Calculated properties

triclinic Y2CoS2O14Te2 (P-1, no. 2) | r2SCAN+U | Co atomic magnetic moment μ(Co) 2.61 Bohr magnetons